We ran HSE06 on AgMnP₂S₆ (space group C2) and found that its theoretical Eg^dir is 0.50 eV.
We ran r2SCAN on Eu2C6HS (space group P3m1) and found that its net spin moment is 1.4 μB/atom.
When KNaLaTaO₅ (space group P4/nmm) is calculated with r²SCANh, the theoretical VBM–CBM gap is 4.9 eV.
When PbCdCl₄ (space group I4₁/amd) is calculated with DD-RSH-CAM with spin-orbit coupling, the theoretical difference between the lowest direct and fundamental band gaps (E_dir − Eg) in DD-RSH-CAM is 0.59 eV.
We ran HSE06 on Li4Ca2CuN3 (space group Cmmm) and found that its mean atomic volume is 14 Å3/atom.
We ran r²SCAN+U on AgCoCl₄ (space group P2/m) and found that its theoretical Eg^dir is 0.38 eV.
When BiCdO₃ (space group R3) is calculated with r²SCAN+D4, the mean atomic volume is 14 Å3/atom.
When Tm₃YO₆ (space group R3̄) is calculated with PBE (remark: 4f levels left out), the theoretical VBM–CBM gap is 4.0 eV.